compound; space group; method; remark; result
ScAu₂Zn₂Ga; P3̄m1; DFT-r2SCAN; -; ΔH_f -0.44 eV/atom
ScMg₃Co₈; P3m1; DFT-r2SCAN; -; "Sc-3d N(E_F) per eV per Sc atom 0.46; Co-3d N(E_F) per eV per Co atom 0.83"
Fe₃Pd₃Pt₂; Cmmm; DFT-r2SCAN; -; "logarithmic derivative of the magnetic moment with respect to volume 0.31; incompressibility K 199 GPa"
NaGaSiO₄; P6₃; r2SCAN shifted to the HSE06 gap; -; "n_⊥c (λ = 589 nm) 1.60; refractive index at 589 nm for light polarized along c 1.58"
CsGdBeF₆; P2₁/m; r2SCAN shifted to the HSE06 gap; -; "589 nm index of refraction with vibration direction approximately normal to (100) 1.47; refractive index at 589 nm at 8° to the c axis 1.47; index of refraction for b-polarized light (589 nm) 1.48"
CdFeSn(PO₄)₃; R3c; r2SCAN+U; -; "per-atom electron population of the occupied Cd(4d) states 10; DOS-weighted average of E − E_VBM over occupied Cd 4d states -6.39 eV; per-atom electron population of the occupied Fe(3d) states 5.6; DOS-weighted average of E − E_VBM over occupied Fe 3d states -5.66 eV; per-atom electron population of the occupied Sn(5s) states 0.6; DOS-weighted average of E − E_VBM over occupied Sn 5s states -8.59 eV"
Rb₃Pm(BO₃)₂; P3̄m1; DFT-r2SCAN; -; ΔH_f -2.62 eV/atom
RbPrSe₂; R3̄m; r2SCAN+rVV10 shifted to the HSE06 gap; 4f levels left out; "direct-transition absorption onset at α = 1 × 10⁴ cm⁻¹ 3.22 eV; theoretical optical absorption onset relative to E_g 0.57 eV; direct-transition absorption onset at α = 10 × 10⁴ cm⁻¹ 3.33 eV; direct optical absorption coefficient α at λ = 589 nm 0.00 per μm; photovoltaic efficiency limit of a 0.5 μm film from direct optical transitions 2.1 %"
Y₃Mg₃PdZn₂; P6̄2m; DFT-r2SCAN; -; "unscreened Drude plasma energy 3.60 eV; lowest bare plasma energy over all polarisations 3.03 eV; ħω of the lowest plasmon 11.51 eV; localized surface plasmon resonance quality factor −ε_1/ε_2 at 633 nm 0.59; solar-weighted absorptance of an optically thick sample 37 %; luminous transmittance T_lum for a 10 nm thin film 35 %"
langasite-type Ca₃Ga₃NbSi₂O₁₄; -; DFT-r2SCAN; -; "electric field gradient V_zz at Ca -1.87 ×10²¹ V/m²; quadrupole asymmetry parameter for calcium 0.57; Ca quadrupolar coupling constant C_Q (absolute value) 1.85 MHz; maximum calcium nuclear quadrupole resonance (NQR) frequency 0.382 MHz; electric field gradient V_zz at Ga -4.91 ×10²¹ V/m²; quadrupole asymmetry parameter for gallium 0.10"
SrMg₂Zn₃; Cmcm; DFT-r2SCAN; -; "interband part of Im ε(ω) at a photon energy of 3 eV 7.3; interband part of Im ε(ω) at a photon energy of 5 eV 2.8"
TaRu₆Al₅; Cmmm; DFT-r2SCAN; -; "second-order elastic constant C44 133 GPa; second-order elastic constant C55 126 GPa; second-order elastic constant C66 110 GPa"
Rb₃K₃MgBr₈; R3̄m; r2SCAN+rVV10; -; energy offset between the first and second valence bands 0.00 eV
FeAuCl5; P-1; r2SCAN+U+rVV10; -; "⟨q_Bader⟩(Fe) 1.60 e; ⟨q_Bader⟩(Au) 0.71 e; ⟨q_Bader⟩(Cl) -0.46 e"
CaAgAuGa₂; Imm2; DFT-r2SCAN; -; "⟨q_Bader⟩(Ca) 1.46 e; ⟨q_Bader⟩(Ag) -0.33 e; ⟨q_Bader⟩(Au) -1.10 e; ⟨q_Bader⟩(Ga) -0.01 e"
Na₂Ag₂ThTe₄; C2/m; r2SCAN+rVV10; -; "electric field gradient V_zz at Na 0.53 ×10²¹ V/m²; quadrupole asymmetry parameter for sodium 0.13; Na quadrupolar coupling constant C_Q (absolute value) 1.33 MHz; maximum sodium nuclear quadrupole resonance (NQR) frequency 0.669 MHz; electric field gradient V_zz at Ag 1.98 ×10²¹ V/m²; quadrupole asymmetry parameter for silver 0.35"
BiMnNbO5; P-1; r2SCAN+U; -; effective mass of electrons 2.50 m0
CH₈N₃O₄PS; C2/c; r2SCAN+rVV10; -; effective mass of electrons 1.70 m0
Rb₂SnTe₃; P1̄; r2SCAN+rVV10; -; effective mass of electrons 1.30 m0
MgPtIn; P6̄2m; DFT-r2SCAN; -; "volume-normalised absorption cross-section of a small spherical particle in water over 400–700 nm 21 μm²/μm³; volume-normalised absorption cross-section of a small spherical particle in water over 700–1350 nm 2.5 μm²/μm³"
Mg₁₄NiGa; Amm2; DFT-r2SCAN; -; "closest Mg–Ni contact distance 2.79 angstrom; closest Mg–Ga contact distance 2.84 angstrom; smallest magnesium–magnesium separation d_min 2.95 angstrom"
FeNi₁₂In₃; P4/mmm; r2SCAN with spin–orbit coupling; -; magnetization due to electron spin 0.50 T
Ta4Au2CN; P-3m1; DFT-r2SCAN; -; "interband part of Im ε(ω) at a photon energy of 3 eV 18; interband part of Im ε(ω) at a photon energy of 5 eV 8.5"
TlHgCrF₆; P312; r2SCAN+U; -; volume per atom 18.0 Å^3/atom